anti-K2NiF4-type Ca4Bi2O(001)/defect chalcopyrite ZnAl2Se4(100) heterojunction; r2SCAN+rVV10 with HSE06 band edges; Ev(Ca4Bi2O) - Ev(ZnAl2Se4) 3.32 eV; Ec(Ca4Bi2O) - Ec(ZnAl2Se4) 1.01 eV
R-3m KSmS2(10-14) on I-42d CuInSe2(110); r2SCAN+rVV10 with HSE06 band edges (remark: 4f levels left out); Ev(KSmS2) - Ev(CuInSe2) -1.22 eV; Ec(KSmS2) - Ec(CuInSe2) 1.13 eV